hexagonal tantalum lead selenide TaPbSe2 [P-6m2], +6.75% shear strain between [0001] and [1-100] by PET-MAD-S 1.6 (machine-learned potential) -> total energy per atom referenced to zero strain 1.882 meV per atom, shear stress component 0.408 GPa